First-principles data

a-SiO2 (4.1 OH/nm²), reaction O-H* + MoO2Cl2 → O-MoO2Cl* + HCl at a full inhibitor layer of pinacolborane (bound by HBpin + H* → BC6H12O2* + H2; 2.8 per nm²), less one molecule per cell,, 1.45 nm² supercell, gas pressure 10 Pa | transition-state theory on HSE06-D3(BJ)//r2SCAN+rVV10 (remark: not checked against measurements; one patch of a glass that a learned potential made; the slab has a lower form; with estimated vibrations) | activation energy of the reaction from the adsorbed state, from the local Arrhenius slope at 400 °C: 0.68 eV | log10(k/s⁻¹) from the adsorbed state at 400 °C: 6.7 | log10 of the back-reaction rate constant in s⁻¹ at 400 °C: 10.5 | kB T² d ln k_des/dT for the gaseous product at 400 °C: 0.38 eV | log10(k_des/s⁻¹) of the gaseous product at 400 °C: 12.8 | lg of the reactive collision probability at the surface at 400 °C: -5.1
bare Cu(111), reaction RuO4 → RuO3* + O* at a full inhibitor layer of aniline (bound by aniline → C6H6N* + ½ H2; 5.4 per nm²), less one molecule per cell,, 1.48 nm² cell, gas at 10 Pa | transition-state theory on optB88-vdW//r2SCAN+rVV10 (remark: not checked against measurements; from a constrained structure, not a true saddle; the adsorbed precursor is ionized, so this holds only at about one per cell; the rate leaves out the wait in a deeper state, so may be far too fast; the top may be a constrained point on the way into the layer; with estimated vibrations) | activation energy of the reaction from the adsorbed state, from the local Arrhenius slope at 250 °C: 1.13 eV | log10(k/s⁻¹) from the adsorbed state at 250 °C: 1.1
clean Ru(0001) surface, reaction Ta(NMe2)5 → C10H29N5Ta* + H* (by C-H scission; Ta(NMe2)5 = pentakis(dimethylamido)tantalum) at a full inhibitor layer of (dimethylamino)trimethylsilane (bound by SiMe3(NMe2) → SiC5H14N* + ½ H2; 1.9 per nm²), 1.57 nm² supercell, gas pressure 10 Pa | transition-state theory on r2SCAN+rVV10 (remark: not checked against measurements; an unconfirmed saddle; the inhibitors move aside, over an unknown barrier; with estimated vibrations) | activation energy of the reaction from the adsorbed state, from the local Arrhenius slope at 250 °C: 0.37 eV | log10 of the pre-exponential factor for the reaction from the adsorbed state in s⁻¹ at 250 °C: 9.6 | log10(k/s⁻¹) from the adsorbed state at 250 °C: 6.0 | lg of the reactive collision probability at the surface at 250 °C: -8.8
AlN(0001) with 0.75 ML NH2 + 0.25 ML NH3 on the surface Al atoms, reaction N-H* + Ru(EtCp)(dmpd) → N-Ru(EtCp)* + Hdmpd (Ru(EtCp)(dmpd) = (2,4-dimethylpentadienyl)(ethylcyclopentadienyl)ruthenium), 1.00 nm² supercell, gas pressure 10 Pa | transition-state theory on optB88-vdW//r2SCAN+rVV10 (remark: r2SCAN+rVV10 missed its lab check on sticking probabilities; a higher saddle may lie on the way; crowded by its periodic images; the polar slab has an unscreened field) | activation energy of the reaction from the adsorbed state, from the local Arrhenius slope at 250 °C: 2.56 eV | log10(k/s⁻¹) from the adsorbed state at 250 °C: -11.9 | log10 of the back-reaction rate constant in s⁻¹ at 250 °C: 7.4 | lg of the reactive collision probability at the surface at 250 °C: -21.2
Cu2O(100) surface bearing 5.6 bridging OH groups per nm², representing the native oxide of copper, reaction [C4H9O3P]H* + Ru(EtCp)2 → [C4H9O3P]Ru(EtCp)* + EtCpH (Ru(EtCp)2 = bis(ethylcyclopentadienyl)ruthenium) at a full inhibitor layer of butylphosphonic acid (bound by BuPO3H2 + OH* → PC4H10O3* + H2O; 5.6 per nm²), 1.43 nm² supercell, gas pressure 10 Pa | transition-state theory on r2SCAN+rVV10 (remark: not checked against measurements; a surface atom is drawn up, over an unknown barrier; crowded by its periodic images; from a constrained structure, not a true saddle; with estimated vibrations) | activation energy of the reaction from the adsorbed state, from the local Arrhenius slope at 250 °C: 8.32 eV | log10 of the pre-exponential factor for the reaction from the adsorbed state in s⁻¹ at 250 °C: 14.0 | log10(k/s⁻¹) from the adsorbed state at 250 °C: -66.1
wurtzite CoO(0001) with 5.7 bridging OH per nm² (a model of cobalt's native oxide), reaction OH* + Hacac → acac* + H2O (Hacac = acetylacetone (enol)), 1.40 nm² cell, gas at 10 Pa | transition-state theory on optB88-vdW//r2SCAN+rVV10 (remark: r2SCAN+rVV10 missed its lab check on sticking probabilities; this method nearly closes the oxide's gap) | activation energy of the reaction from the adsorbed state, from the local Arrhenius slope at 250 °C: 0.14 eV | log10(k/s⁻¹) from the adsorbed state at 250 °C: 11.3 | log10 of the back-reaction rate constant in s⁻¹ at 250 °C: 5.2 | lg of the reactive collision probability at the surface at 250 °C: -0.2
hydroxylated m-ZrO2(-111) surface (4.5 bridging OH/nm²), reaction O-H* + Hf(NMe2)4 → O-Hf(NMe2)3* + HNMe2 (Hf(NMe2)4 = tetrakis(dimethylamido)hafnium) at a full inhibitor layer of trimethoxy(propyl)silane (bound by Si(nPr)(OMe)3 + H* → SiC5H13O2* + CH4O; 2.3 per nm²), 1.33 nm² supercell, gas pressure 10 Pa | transition-state theory on HSE06-D3(BJ)//r2SCAN+rVV10 (remark: not checked against measurements; from a constrained structure, not a true saddle; with estimated vibrations) | activation energy of the reaction from the adsorbed state, from the local Arrhenius slope at 250 °C: 3.85 eV | log10(k/s⁻¹) from the adsorbed state at 250 °C: -30.0 | lg of the reactive collision probability at the surface at 250 °C: -42.9
clean W(110) surface, reaction Ru(tmm)(CO)3 → Ru(tmm)(CO)2* + CO* (Ru(tmm)(CO)3 = tricarbonyl(trimethylenemethane)ruthenium) at a full inhibitor layer of trimethoxy(propyl)silane (bound by Si(nPr)(OMe)3 → SiC5H13O2* + CH2O* + ½ H2; 2.0 per nm²), 1.48 nm² supercell, gas pressure 10 Pa | transition-state theory on r2SCAN+rVV10 (remark: not checked against measurements; from a constrained structure, not a true saddle; other bonds change too; the inhibitors move aside, over an unknown barrier; the top may be a constrained point on the way into the layer; with estimated vibrations) | activation energy of the reaction from the adsorbed state, from the local Arrhenius slope at 250 °C: 1.42 eV | log10 of the pre-exponential factor for the reaction from the adsorbed state in s⁻¹ at 250 °C: 10.3 | log10(k/s⁻¹) from the adsorbed state at 250 °C: -3.4 | log10 of the forward turnover frequency in s⁻¹ at 250 °C, neglecting the reverse reaction: -11.3
a-Si3N4 surface bearing 4.3 NH2 groups and 4.3 NH groups per nm², reaction phenol → OPh* + H* (by O-H scission, opening one of the surface's Si-N bonds), 1.16 nm² supercell, gas pressure 10 Pa | transition-state theory on ωB97M-V//r2SCAN+rVV10 (remark: r2SCAN+rVV10 missed its lab check on sticking probabilities; its edge-sharing tetrahedra may be unusually reactive; one patch of a glass that a learned potential made; the slab has a lower form) | activation energy of the reaction from the adsorbed state, from the local Arrhenius slope at 250 °C: 1.27 eV | log10(k/s⁻¹) from the adsorbed state at 250 °C: 0.5 | log10 of the back-reaction rate constant in s⁻¹ at 250 °C: -3.2 | log10 of the forward turnover frequency in s⁻¹ at 250 °C, neglecting the reverse reaction: -3.3
clean p(2×2)-reconstructed Ge(100) surface with asymmetric dimers, reaction SiH3Me → SiH2Me* + H* (SiH3Me = methylsilane), 1.28 nm² supercell, gas pressure 10 Pa | transition-state theory on HSE06-D3(BJ)//r2SCAN+rVV10 (remark: r2SCAN+rVV10 missed its lab check on sticking probabilities; a lower path may exist) | activation energy of the reaction from the adsorbed state, from the local Arrhenius slope at 250 °C: 0.68 eV | log10(k/s⁻¹) from the adsorbed state at 250 °C: 5.8 | log10 of the back-reaction rate constant in s⁻¹ at 250 °C: -4.2 | log10 of the forward turnover frequency in s⁻¹ at 250 °C, neglecting the reverse reaction: 0.2
a-Al2O3 (7.2 OH/nm²), reaction O-H* + EtI → O-C2H5* + HI (EtI = iodoethane), 1.11 nm² supercell, gas pressure 10 Pa | transition-state theory on optB88-vdW//r2SCAN+rVV10 (remark: r2SCAN+rVV10 missed its lab check on sticking probabilities; one patch of a glass that a learned potential made; other bonds change too; the slab has a lower form) | activation energy of the reaction from the adsorbed state, from the local Arrhenius slope at 250 °C: 0.78 eV | log10(k/s⁻¹) from the adsorbed state at 250 °C: 4.5 | log10 of the back-reaction rate constant in s⁻¹ at 250 °C: 11.9 | lg of the reactive collision probability at the surface at 250 °C: -5.7
clean Mo(110) surface, reaction [C6H5N]H* + GaCl3 → [C6H5N]GaCl2* + HCl at a full inhibitor layer of aniline (bound by aniline → C6H6N* + ½ H2; 2.6 per nm²), 1.54 nm² supercell, gas pressure 10 Pa | transition-state theory on r2SCAN+rVV10 (remark: not checked against measurements; from a constrained structure, not a true saddle; the true top may be higher; with estimated vibrations) | activation energy of the reaction from the adsorbed state, from the local Arrhenius slope at 250 °C: 2.05 eV | log10 of the pre-exponential factor for the reaction from the adsorbed state in s⁻¹ at 250 °C: 13.1 | log10(k/s⁻¹) from the adsorbed state at 250 °C: -6.6 | lg of the reactive collision probability at the surface at 250 °C: -9.9
a-HfO2 (6.7 OH/nm²), reaction [C4H10O3P]* + Ru(tmm)(CO)3 → [C4H10O3P]Ru(tmm)(CO)2* + CO (Ru(tmm)(CO)3 = tricarbonyl(trimethylenemethane)ruthenium) at a full inhibitor layer of butylphosphonic acid (bound by BuPO3H2 + OH* → PC4H10O3* + H2O; 3.3 per nm²), less one molecule per cell,, 1.19 nm² supercell, gas pressure 10 Pa | transition-state theory on ωB97M-V//r2SCAN+rVV10 (remark: not checked against measurements; an unconfirmed saddle; one patch of a glass that a learned potential made; with estimated vibrations) | activation energy of the reaction from the adsorbed state, from the local Arrhenius slope at 250 °C: 1.68 eV | log10(k/s⁻¹) from the adsorbed state at 250 °C: -3.0 | log10 of the back-reaction rate constant in s⁻¹ at 250 °C: 7.9 | lg of the reactive collision probability at the surface at 250 °C: -13.2
Si(100)-(2×1) with two Cl per dimer, one on each dimer atom, reaction Cl* + PH3 → PH2* + HCl, 1.18 nm² supercell, gas pressure 10 Pa | transition-state theory on ωB97M-V//r2SCAN+rVV10 (remark: r2SCAN+rVV10 missed its lab check on sticking probabilities) | activation energy of the reaction from the adsorbed state, from the local Arrhenius slope at 250 °C: 1.05 eV | log10(k/s⁻¹) from the adsorbed state at 250 °C: -0.1 | log10 of the back-reaction rate constant in s⁻¹ at 250 °C: 10.5 | lg of the reactive collision probability at the surface at 250 °C: -12.9
clean TiN(100) surface, reaction Mo(MeCp)(CO)2(NO) → O* + C8H7MoNO2* (Mo(MeCp)(CO)2(NO) = dicarbonyl(methylcyclopentadienyl)(nitrosyl)molybdenum) at a full inhibitor layer of bis(dimethylamino)dimethylsilane (bound by SiMe2(NMe2)2 → SiC4H12N* + C2H6N*; 1.1 per nm²), less one molecule per cell,, 1.78 nm² supercell, gas pressure 10 Pa | transition-state theory on optB88-vdW//r2SCAN+rVV10 (remark: not checked against measurements; an unconfirmed saddle; its electronic state is in doubt; with estimated vibrations) | activation energy of the reaction from the adsorbed state, from the local Arrhenius slope at 250 °C: 0.51 eV | log10(k/s⁻¹) from the adsorbed state at 250 °C: 8.1 | log10 of the back-reaction rate constant in s⁻¹ at 250 °C: 3.0 | lg of the reactive collision probability at the surface at 250 °C: 0.0